(110) ZrRuFeSn surface [F-43m, #216], d_slab = 11.1 Å by r2SCAN+rVV10 (remark: doubtful) → workfunction 4.20 eV
(010) Y6CSe5 surface [C2/m, #12], d_slab = 11.9 Å by r2SCAN+SOC → workfunction 2.78 eV
Mg3IrCu [Cmcm], (010) surface, 16.4 Å film by DFT (PBEsol) → workfunction 3.06 eV
(001) AgCu3 surface [Imma, #74], d_slab = 14.7 Å by DFT (PBEsol) → workfunction 4.63 eV
(010) Y3Au4Ga2 surface [C2/m, #12], d_slab = 9.0 Å by HSE12s → workfunction 4.00 eV
(10-11) CoPd surface [R-3m, #166], d_slab = 9.1 Å by DFT (LDA) → workfunction 5.04 eV
(101) PtAl4Ge surface [P4/mmm, #123], d_slab = 13.8 Å by HISS+SOC (remark: doubtful) → workfunction 4.00 eV
(100) CrRh3 surface [I4/mmm, #139], d_slab = 7.5 Å by DFT (PBEsol) → workfunction 4.96 eV
(11-20) Ru5Co2 surface [R-3m, #166], d_slab = 6.6 Å by DFT (PBEsol) → workfunction 4.54 eV
(11-20) Sr2Ca4La surface [P3m1, #156], d_slab = 5.8 Å by hybrid DFT (HSE06) → workfunction 2.68 eV
Zr5Ru4Ni [P4/mmm], (101) surface, 9.5 Å film by r2SCAN+rVV10 → workfunction 3.73 eV
(001) Ir5Rh4 surface [Immm, #71], d_slab = 22.8 Å by rev-vdW-DF2 → workfunction 5.75 eV